First-principles data

Al6CuIrTi in P4mm, #99 by DFT (r2SCAN) => electronic density of states near the Fermi level (within about 0.4 eV) 0.402 states/eV per atom
RuNb2 in I4/mmm, #139 by DFT (PBEsol) => electronic density of states near the Fermi level (within about 0.4 eV) 0.880 states/eV per atom
Pt5AgZn6 in Cmmm, neutral Pt vacancy (site 2 of 3), 36-atom cell by DFT (r2SCAN) => electronic density of states near the Fermi level (within about 0.4 eV) 0.227 states/eV per atom
IrUSi in Pnma, #62 by PBEsol+D3(BJ) => electronic density of states near the Fermi level (within about 0.4 eV) 1.705 states/eV per atom, spin polarization around the Fermi energy 42.95 %, highest spin magnetic moment among all atomic sites 0.999 μB
LaZnGa3 in P-1, neutral Ga vacancy (5-fold site), 30-atom cell by AM05 => electronic density of states near the Fermi level (within about 0.4 eV) 0.364 states/eV per atom
Pd2PtSc in P4/mmm, #123, V_Sc⁰ center, 32-atom cell by DFT (r2SCAN) => electronic density of states near the Fermi level (within about 0.4 eV) 0.785 states/eV per atom
Sc2Fe3Ir in R-3m, neutral Ir-on-Fe antisite, 24-atom cell by HISS => electronic density of states near the Fermi level (within about 0.4 eV) 0.284 states/eV per atom, spin polarization around the Fermi energy -1.23 %, total spin magnetic moment of the cell 27.38 μB, highest spin magnetic moment among all atomic sites 3.183 μB
SnCd4S5 in I4/mmm, #139 by optB88-vdW => electronic density of states near the Fermi level (within about 0.4 eV) 0.106 states/eV per atom